orthorhombic AlInZnO4 [Imma, orthorhombic], +2.25% shear strain between [100] and [001] | r²SCAN | mean NN distance: 1.968 Å | minimum distance from In to its nearest neighbors: 2.123 Å | distance from indium to the furthest atom in its first coordination sphere: 2.163 Å
hexagonal Co6VZr [P63/mmc, hexagonal] | GGA-PBE | maximum atom-resolved spin moment: 1.010 μ_B
tetragonal Nb3P [I-42m, tetragonal] | r²SCAN | electronic DOS in a window of about ±0.4 eV centered on the Fermi energy: 0.782 states/eV per atom
monoclinic Zr3HfS2Se6 [Pm, monoclinic], +1.5% uniaxial strain along [010] | GFN1-xTB (tight binding) (remark: doubtful: it relaxed to a cell whose proportions differ from the given one's by over 8%) | volume per atom: 24 Å³/atom